Calculated properties

crystal	symmetry	system	method	remark	result
AlN	-	Cr_Al, +1 charge state with 2 unpaired e⁻	DFT-r2SCAN	-	on-site force constant of Cr along the softest direction 21.5 eV/Å²; intermediate principal on-site spring constant k_mid of chromium 26.8 eV/Å²; maximum principal value of the onsite force-constant tensor Φ_ii of the chromium atom 26.8 eV/Å²
cubic BAs	F-43m, #216	Cr_B, charge state 0, 3 unpaired spins	DFT-PBEsol	from a small supercell, whose images affect the defect strongly; rough, as an atom is too loosely held to be harmonic	on-site force constant of Cr along the softest direction 14.4 eV/Å²; intermediate principal on-site spring constant k_mid of chromium 14.4 eV/Å²; maximum principal value of the onsite force-constant tensor Φ_ii of the chromium atom 19.6 eV/Å²
Si	-	Cr_i, +1 charge state with 5 unpaired e⁻	DFT-r2SCAN	-	on-site IFC of Cr (isotropic) 6.3 eV/Å²
beta-Ga2O3	C2/m	Cr on Ga's site, octahedral Ga site, neutral, 3 unpaired electrons	DFT-r2SCAN	-	on-site force constant of Cr along the softest direction 20.5 eV/Å²; intermediate principal on-site spring constant k_mid of chromium 25.3 eV/Å²; maximum principal value of the onsite force-constant tensor Φ_ii of the chromium atom 25.8 eV/Å²
wurtzite BeO	-	Cr_Be, -1 charge state with 5 unpaired e⁻	DFT-r2SCAN	-	on-site force constant of Cr along the softest direction 12.4 eV/Å²; intermediate principal on-site spring constant k_mid of chromium 12.4 eV/Å²; maximum principal value of the onsite force-constant tensor Φ_ii of the chromium atom 17.2 eV/Å²
GaInZnO4	R3m, #160	Cr_Ga, modeled as ordered, net defect charge +1 e, N↑ − N↓ = 2	DFT-HSE06	-	on-site force constant of Cr along the softest direction 15.8 eV/Å²; intermediate principal on-site spring constant k_mid of chromium 40.0 eV/Å²; maximum principal value of the onsite force-constant tensor Φ_ii of the chromium atom 40.0 eV/Å²